Crystal & Space group & Case & Method & Remark & Result \\
\hline
a-Al2O3 with a surface fluorine concentration of 7.2 at./nm² & - & etch step HBr(g) → Br (on 1 Al) + H (on 1 O), with the surface's O-Al and O-Al parted (HBr splitting its H-Br bond, starting over Al and O), A_cell = 1.11 nm² & HSE06-D3(BJ)//r²SCAN+rVV10 & a surface atom is also pulled from its site; one patch of a glass that a learned potential made; the surface is metastable, as it has a lower form & calculated gap of the thin slab with its surface states (with the products adsorbed) 4.82 eV \\
zinc-blende ZnS(110) with H2S at 1:1 to the top-layer Zn, one third of it dissociated into SH and H & - & etch step *Zn + *SH + HF(g) + HF(g) → *Zn-F + HF(g) + H2S(g) (HF turning SH into H2S, with a second HF as the proton's relay), 1.22 nm² slab cell & r²SCAN+rVV10 & the reference surface relaxed to a lower form; the saddle covers only part of the step & Bader charge of the reacting S atom at the transition state -0.19 e \\
Cu & Fm-3m & ordered alloy with rhodium at a site fraction x = 1/16 on the copper sublattice, Cu15Rh cell with Im-3m symmetry, no net charge & PBEsol & - & mean lattice constant a (of the host's cell) 3.581 Å \\
C-type Y2O3 & - & F–Hf defect pair (F(O)–Hf(Y)), charge -1, spin 1/2, on the Y site with 6 O at a mean 2.28 Å, about C1 symmetry, nucleus: F with 3 Y at 2.26 to 2.38 Å, part of the defect, 2.32 Å from the atom with the most spin & HSE06 & - & net spin on the atom (in its Voronoi cell) 0.004 electrons; net p spin on the atom (in its PAW sphere) 0.001 electrons \\
oxygen diffusion from below toward the Pt(111) surface & - & surface coverage of 14.8 O atoms per nm², 7 per supercell, most weakly adsorbed atom going from its most favorable site no deeper than 2.15 Å to its most favorable surface site, the rest left on the surface & rev-vdW-DF2 & not checked against measurements; a host atom moved far off its site; metastable, as a structure with a displaced host atom lies lower; the saddle leads to a state with a displaced host atom; not the effective barrier, as the route passes a lower minimum that would trap the atom & energy of the saddle point relative to the starting site (without zero-point energy) 1.27 eV \\
amorphous Ga-Zn-O with Ga:Zn = 1:1 & - & O atom (bonded to 1 Ga and 3 Zn; to 1 Ga and 2 Zn without the defect; 3.30 Å from the defect) at interstitial H (charge -1; as a hydroxyl; nearest metals Zn at 2.4 Å, Zn at 2.4 Å, Zn at 2.5 Å, Zn at 2.6 Å and Ga at 2.7 Å) & r²SCAN & not checked against measurements; a learned potential made the glass; metals trap two of the electrons; includes a lasting rearrangement of the glass; without the cell's charged background, about 0.2 eV higher per unit of positive charge; with the core hole its sign may differ & initial-state O 1s binding-energy shift (relative to its element's mean in the defect-free film) -0.47 eV; initial-state O 1s binding-energy shift (relative to the same atom without the defect) -0.23 eV \\
Al(N(CH3)2)3Cl* → Al(N(CH3)2)2Cl* + N(CH3)2* on the Al-terminated Ni2Al3(10-11) surface & - & - & r²SCAN+rVV10//rev-vdW-DF2 & the same calculation in rev-vdW-DF2 missed its lab check & activation barrier from the adsorbed reactant 0.61 eV \\
near-interfacial V_O in an amorphous La2O3/HfO2 bilayer, both layers amorphous & - & 0.5 Å into the amorphous La2O3 from interface 1, total charge +2, reaction: among the atoms of H in the O vacancy + H on a nearby anion, a step that breaks La-O, La-O, La-O, La-O, La-H, Hf-O, Hf-H and O-H and forms La-H, La-O, La-O, La-O, La-H, La-H, O-H, Hf-O and Hf-H & r²SCAN & one path at one site in one model; a more direct path may be much lower; may include a change elsewhere in the stack; the reactants have a lower arrangement; not checked against measurements & forward barrier 0.87 eV \\
ordered Ga0.25Al0.75P & P-43m & Pb atom occupying a Ga lattice site, atomically ordered alloy & DD-RSH-CAM & this method missed its lab check on levels & emission width at 300 K (hole capture at charge 0) 0.27 eV \\
ZrO2:Lu (Pca2₁, 6.25% cation-site substitution, 1.56% of O sites vacant for charge balance) & - & in-plane lattice fixed to the polar phase's (001) plane at -2% biaxial strain, most stable orientation of this phase, one Zr30Lu2O63 special quasirandom structure & LDA & not checked against measurements & energy relative to the polar Pca21 film -25.6 meV per formula unit \\
bare Ir(111) surface & - & ordered monolayer of the phosphonic acid C12H11O3P (R-PO(OH)2 → RPO3H* + ½ H2, R = biphenyl-4-yl), packing density 3.93 molecules/nm², 2 per supercell & rev-vdW-DF2 & - & mean number of bonds to the surface 2 per molecule; mean bond length from the molecule's O to the surface's Ir 2.16 Å \\
hexagonal GaN & - & Mo interstitial, charge +3, spin 3/2, about Cs symmetry, nucleus: Ga with 4 N at 1.93 to 2.00 Å, 3.68 Å from the atom with the most spin, mean of 2 alike & HSE06 & the isotropic part lacks core polarization & isotropic ⁶⁹Ga hyperfine coupling a 15.6 MHz; axial ⁶⁹Ga hyperfine coupling b (A∥ = a + 2b) 1.41 MHz \\
Ge(SiH3)2(OH)–SiH3 + H2O (aqueous Ge–Si cleavage assisted by NH3, SiGe cluster model) & - & 3 added explicit waters, c(etchant) = 1 mol/L, direct no-adduct path instead of the lowest path located & LC-ωPBE-D3(BJ)/SMD//B3LYP-D4 & this method missed its lab check; rough, as a constrained structure stands in for a saddle; ωB97M-V's barriers for Ge and SiGe are far above those from measured etch rates & Gibbs energy barrier at 25 °C (largest rise from the reactants or any minimum reached first) 132.0 kJ/mol \\
the aqueous cleavage of the In-P bond of In(OH)2(H2O)-PH2 (a cluster model of InP) by HF & - & 6 further explicit waters, etchant at 1 mol/L, a path on which the metal first binds the new group & B3LYP-D4/C-PCM & this method missed its lab check; the metal has fewer neighbors than in many solids, so may react far more easily than its film; the metal may hold too few waters; ωB97M-V's barriers on metals are below measured ones & Gibbs energy rise at 25 °C (between the two points that set ωB97M-V's barrier) 84.6 kJ/mol \\
OH- and H-passivated Si(100)-2×1 (one of each per dimer, OH lining one side of the row and H the other) & - & Ti atom (bonded to 4 O, and to O of the surface) of intact adsorbed Ti(OMe)4, adsorbed at a surface density of 0.85 × 10¹⁴ per cm² & r²SCAN ΔSCF on r²SCAN+rVV10 geometries & its lab check passed, but had no case like this; the surface is metastable, as it has a lower form; its calibration, in a metal, may not carry over; at best metastable, as a reacted form is lower; less sure, as electrons probably drifted into a level that the hole pulls down; less sure for a transition metal in a compound & core-level Ti 2p3/2 binding energy (from the vacuum level of the adsorbate-free surface, calibrated to one measured line) 461.84 eV \\
Al(iPr-amd)Cl2 adsorbed on Al/Cu-terminated η2-CuAl(001) (axes b < c < a) & - & iPr-amd: N,N'-diisopropylacetamidinate & rev-vdW-DF2 & - & longest Al-N bond length within the adsorbate 2.15 Å; longest C-N bond length within the adsorbate 1.51 Å; longest Al-Cl bond length within the adsorbate 2.53 Å \\
gaseous AlHI2 & - & name: hydridodiiodoaluminium & binary-encounter-Bethe (BEB) theory on G0W0 levels//ωB97X-D3(BJ) & not checked against measurements & electron-impact ionization rate coefficient (Maxwellian electrons, kT = 2 eV) 6.8e-16 m³/s; electron-impact ionization rate coefficient (Maxwellian electrons, kT = 3 eV) 5.2e-15 m³/s; electron-impact ionization rate coefficient (Maxwellian electrons, kT = 5 eV) 3e-14 m³/s; electron-impact ionization rate coefficient (Maxwellian electrons, kT = 10 eV) 1.3e-13 m³/s \\
Si4O5N2 on Si(001) & - & Si atom (bonded to 1 H at 1.67 Å and 4 Si at 2.34 to 2.47 Å; bonded to the added H; 6.5 Å into the Si from the interface) at interstitial H (charge -1; 7.4 Å into the Si from the interface) in a stack & PBEsol ΔSCF on HSE06 geometries & atoms' shifts narrowly missed their lab check; one small model of the interface; the frozen core made Si's shifts 12% too large in test molecules & core-level Si 2p binding-energy shift (relative to the mean line inside the Si without the defect) -0.43 eV; initial-state part of the Si 2p shift (relative to the mean line inside the Si without the defect) -0.45 eV; final-state (screening) part of the Si 2p shift (relative to the mean line inside the Si without the defect) 0.02 eV \\
α-cristobalite SiO2(101) with 4.9 Q³ silanols/nm² & - & C atom (bonded to H, O and 2 C) of intact adsorbed GaMe2(OiPr), adsorbed at a surface density of 0.61 × 10¹⁴ per cm² & r²SCAN on r²SCAN+rVV10 geometries & - & Bader charge of C (ground state) 0.52 e; Bader charge of C (with the core hole, counting its charge) -0.58 e; adsorbate's gain of Bader electrons with the core hole (which overstates the charge transfer) 0.09 \\
amorphous Ga-Zn-O with Ga:Zn = 1:2 & - & O atom (bonded to 1 Ga and 3 Zn; 3.74 Å from the defect) at interstitial H (charge -1; as H on metal; nearest metals Zn at 1.6 Å, Zn at 1.8 Å, Ga at 3.2 Å, Ga at 3.4 Å and Zn at 3.5 Å) & LAK on r²SCAN geometries & such values missed their lab check; a learned potential made the glass; usually not the lowest form at this charge; includes a lasting rearrangement of the glass & quadrupole coupling C_Q of ¹⁷O -1.86 MHz \\
the bcc Mo(110) / 4 atomic planes of CsCl-type NiAl(110) / bcc Mo(110) junction & - & listed from the bottom up, matched at 6:4:6 surface cells, strained by up to 3.1%, each crystal's close-packed rows turned from the last one's by 16° then 16° & r²SCAN & an idealized interface & interlayer spacing (between the lower Mo and the NiAl) 2.30 Å; shortest Mo-Al distance (between the lower Mo and the NiAl) 2.69 Å; shortest Mo-Ni distance (between the lower Mo and the NiAl) 2.59 Å \\
bare, unpassivated (-111) surface of the monoclinic polymorph of ZrO2 & - & surface Zr atom (bonded to 6 O, and to N of the adsorbate; 0.9 Å below the adsorbate-free surface's top heavy atom) beside intact adsorbed trisilylamine, adsorbed at a surface density of 0.75 × 10¹⁴ per cm² & HSE06 ΔSCF on r²SCAN+rVV10 geometries & its lab check passed, but had no case like this; at best metastable, as a reacted form is lower; less sure for a transition metal in a compound & core-level Zr 3d5/2 binding-energy shift (relative to the substrate's own line) -0.07 eV \\
a Si dangling bond (backed by three O) near the interface of SiO2 on Si0.75Ge0.25(110) strained to Si & - & 4.3 Å into the amorphous SiO2 from interface 2, total charge 0, reaction: Si-H + HF → Si-F + H2 & r²SCAN + harmonic transition-state theory & one path at one site in one model; the products have a lower arrangement; only H's modes are counted; no tunnelling; not checked against measurements & kinetic isotope effect on the reverse rate, hydrogen over deuterium (at 125 °C) 1.6; kinetic isotope effect on the reverse rate, hydrogen over deuterium (at 400 °C) 1.8 \\
Ag substituting for Cu at the (211) twin boundary in θ-CuAl2 & - & 1.36 solute atoms per nm² & r²SCAN + Landauer transport & this method missed its lab check on pure metals' clean boundaries; may include another fault beside the boundary; may not be converged & specific resistance added to the clean boundary's -0.003 fΩ m²; specific resistance 0.911 fΩ m²; mean electron reflection probability 46.4 %; Landauer conductance per area 0.5095 ×10¹⁵ S/m² \\